DFT results

At the HSE06 hybrid DFT level, ordered Cd<sub>0.5</sub>Hg<sub>0.5</sub>Te<sub>0.25</sub>S<sub>0.25</sub>Se<sub>0.5</sub> [Pm] (remark: doubtful: it includes the strain energy of another functional's geometry) shows a ΔE<sub>mix</sub> vs. R3m CdHgSSe and R3m CdHgTeSe of 9.911 meV/atom.